DFT results

PBEsol on HSE06 geometries predicts that a carbon interstitial in 2H-aluminium nitride (charge +3, spin 1/2, about C3v symmetry, nucleus: Al with 4 N at 1.81 to 1.94 Å and 1 C at 2.24 Å, 2.24 Å from the atom with the most spin, mean of 3 alike) (remark: this charge is never the stable one; a lower, rearranged state exists; the sign means little, as η is near 1) has a ²⁷Al C_Q of -13.7 MHz.
DD-PBE0 on HSE06 geometries predicts that a carbon atom occupying an aluminum lattice site in alpha-aluminum(III) oxide [No. 167] (charge 0, spin 1/2, about C3 symmetry, nucleus: Al with 6 O at 1.83 to 2.12 Å, 3.17 Å from the atom with the most spin, mean of 3 alike) has a ²⁷Al C_Q of 4.97 MHz and a ∫(ρ↑ − ρ↓) dV over the atom's Voronoi cell of 0.006 electrons.